Computed values

Within r2SCAN+rVV10, a film of cubic InP(100) on SnSe(010) (Cmcm) is found to have a work of separation (WoS) of 0.540 J/m2, a shortest interatomic distance across the interface of 2.79 angstrom and an interfacial dipole energy of 0.289 eV.
Within r2SCAN+rVV10, a film of cubic TlBr(110) on cubic RbI(100) is found to have a work of separation (WoS) of 0.268 J/m2, a shortest interatomic distance across the interface of 3.41 angstrom and an interfacial dipole energy of 0.302 eV.
I4/mmm La2BiO2(103) on Fm-3m Rb2O(111) was studied in r2SCAN+rVV10 (remark: this method failed a lab check: work of separation), where its work of separation (WoS) equals 0.368 J/m2.
Within r2SCAN+rVV10, a film of cubic SrTiO$_{3}$(100) on cubic BaO(100) is found to have a work of separation (WoS) of 2.95 J/m2, a shortest interatomic distance across the interface of 1.98 angstrom and an interfacial dipole energy of 2.92 eV.
Within r2SCAN+rVV10, a film of hexagonal WC(10$\bar{1}$1) on hexagonal ZnS(10$\bar{1}$0) [4H polytype] (remark: this method failed a lab check: work of separation) is found to have a work of separation (WoS) of 1.78 J/m2.
a film of fcc Au(100) on tetragonal Ta$_{2}$Se(001) was studied in r2SCAN+rVV10, where its work of separation (WoS) equals 0.873 J/m2, its shortest interatomic distance across the interface equals 2.65 angstrom and its work function difference (Au minus Ta$_{2}$Se) equals 1.38 eV.
Within r2SCAN+rVV10, P4/nmm TaMoN(001) on Fm-3m MgO(100) (remark: this method failed a lab check: work of separation) is found to have a work of separation (WoS) of 2.53 J/m2.
Within r2SCAN+rVV10, a film of orthorhombic GaO$_{2}$H(100) on tetragonal Sr$_{4}$P$_{2}$O(101) is found to have a work of separation (WoS) of 0.728 J/m2, a shortest interatomic distance across the interface of 2.12 angstrom and an interfacial dipole energy of 0.946 eV.
a film of cubic ZrN(100) on tetragonal TiAlN$_{2}$(110) [rock salt (100)], lattice match 2 was studied in r2SCAN+rVV10, where its work of separation (WoS) equals 1.30 J/m2, its shortest interatomic distance across the interface equals 2.00 angstrom and its work function difference (ZrN minus TiAlN$_{2}$) equals -0.360 eV.
Within r2SCAN+rVV10, Fd-3m MgAl2O4(110) on F-43m ZnSe(110) is found to have a work of separation (WoS) of 0.995 J/m2, a shortest interatomic distance across the interface of 1.97 angstrom and an interfacial dipole energy of -0.957 eV.
a film of cubic CsBr(110) on zircon-type ZrSiO$_{4}$(100) was studied in r2SCAN+rVV10, where its work of separation (WoS) equals 0.647 J/m2, its shortest interatomic distance across the interface equals 2.73 angstrom and its interfacial dipole energy equals -1.79 eV.
Fm-3m NaCl(100) on Fd-3m Si(100), fit 2 was studied in r2SCAN+rVV10, where its work of separation (WoS) equals 0.301 J/m2, its shortest interatomic distance across the interface equals 2.28 angstrom and its interfacial dipole energy equals -1.33 eV.